Computed values

Compound & System & Method & Remark & Gain ΔNs in sphere-integrated s-state occupation, referenced to the same atom in the defect-free system \\
\hline
amorphous InGaZnO4 of low density (4.75 g/cm³) & In atom (with a share of the trapped electrons; neighbours O at 2.03, 2.12 and 2.18 Å; nearest metal Ga at 2.83 Å; 3.03 Å from the defect) at interstitial H (charge -1; as a hydroxyl; nearest metals Ga at 2.6 Å, In at 2.9 Å, In at 3.0 Å, Ga at 3.8 Å and Zn at 3.8 Å) & DFT-r2SCAN & a learned potential made the glass; metals trap two of the electrons, and in HSE06 such forms are almost never as stable as charge +1 & 0.13 \\